Calculated properties

PBE0-D3(BJ) on r²SCAN+rVV10 geometries predicts that the reaction Ga-O + NH3 → Ga-NH2 + H-O of one molecule with one Ga-O bond in amorphous Ga2O3 (at one 2.01 Å bond picked as typical, with the attacked Ga bonded to 6 O, and the leaving O to 3 Ga at angles of 112° and 136° to the bond) (remark: a learned potential made the glass; a higher saddle may lie on the way) has a calculated Eg (Γ point, TS) of 4.29 eV.
PBE0-D3(BJ) on r²SCAN+rVV10 geometries predicts that the reaction Zn-O + H2 → Zn-H + H-O of one molecule with one Zn-O bond in vitreous InGaZnO₄ (at one 1.99 Å bond picked for a low product, with the attacked Zn bonded to 4 O, and the leaving O to 1 Ga, 1 Zn and 1 In at angles of 100° and 116° to the bond) (remark: a learned potential made the glass; reducing the cations instead may be far more favourable) has a calculated Eg (Γ point, TS) of 3.48 eV and a calculated supercell band gap at Γ in the product state of 3.46 eV.
PBE0-D3(BJ) on r²SCAN+rVV10 geometries gives the reaction As-As + HF → As-F + H-As of one molecule with one As-As bond in amorphous As2Se3 (at one 2.57 Å bond picked for a low transition state, with the attacked As bonded to 2 Se and 1 As, and the leaving As to 2 Se and 1 As at angles of 93° and 104° to the bond) (remark: a learned potential made the glass; the highest of 2 saddles) a calculated Eg (Γ point, TS) of 2.13 eV.
PBE0-D3(BJ) on r²SCAN+rVV10 geometries predicts that the reaction Si-H + H2S → Si-SH + H2 of one molecule with one Si-H bond in a-Si:H with 10 at.% H (H₁₂Si₁₀₈ model) (one bond (d = 1.5 Å) picked for its low-lying product, attacked Si with 1 H and 3 Si neighbours, leaving H with 1 Si neighbours) (remark: a learned potential made the glass) has a calculated Eg(Γ) before the molecule arrives of 2.23 eV, a calculated Eg (supercell, Γ, pre-reaction complex) of 2.15 eV, a calculated Eg (Γ point, TS) of 2.20 eV and a calculated supercell band gap at Γ in the product state of 2.21 eV.
PBE0-D3(BJ) on r²SCAN+rVV10 geometries gives the reaction Nb-O + HF → Nb-F + H-O of one molecule with one Nb-O bond in amorphous Nb2O5 (at one 3.99 Å bond picked for a low transition state, with the attacked Nb bonded to 6 O, and the leaving O to 2 Nb at angles of 55° and 167° to the bond) (remark: a learned potential made the glass; the molecule falls apart with no barrier; the attacked bond doesn't fully break) a calculated supercell band gap at Γ in the product state of 4.87 eV.
PBE0-D3(BJ) on r²SCAN+rVV10 geometries gives the reaction Si-CH3 + H2S → Si-SH + CH4 of one molecule with one Si-CH3 bond in hydrogenated amorphous silicon carbide (SiC:H) with 42% H (modelled as Si40C44H60) (at one 1.89 Å bond picked for a low product, with the attacked Si bonded to 4 C, and the leaving C to 3 H and 1 Si at angles of 104°, 109° and 122° to the bond) (remark: the glass is a bond-switching model; the highest of 2 saddles) a calculated Eg (Γ point, TS) of 3.91 eV.
r²SCAN+rVV10 predicts that the reaction Si-O + NH3 → Si-NH2 + H-O of one molecule with one Si-O bond in low-density non-crystalline SiO₂ (a single typical 1.63 Å bond between the attacked Si (bound to 4 O) and the leaving O (bound to 2 Si, bond angle 127°)) (remark: the glass is a bond-switching model) has a calculated Eg(Γ) before the molecule arrives of 6.31 eV, a calculated Eg (supercell, Γ, pre-reaction complex) of 5.88 eV, a calculated Eg (Γ point, TS) of 5.39 eV and a calculated supercell band gap at Γ in the product state of 5.69 eV.
PBE0-D3(BJ) on r²SCAN+rVV10 geometries gives the reaction Zr-O + H2S → Zr-SH + H-O of one molecule with one Zr-O bond in vitreous ZrO₂ (one representative bond, d(Zr–O) = 2.18 Å, forming ∠Zr–O–Zr = 102° and 103°, attacked Zr bound to 7 O, leaving O to 3 Zr) (remark: a learned potential made the glass; the attacked bond doesn't fully break) a calculated supercell band gap at Γ in the product state of 5.52 eV.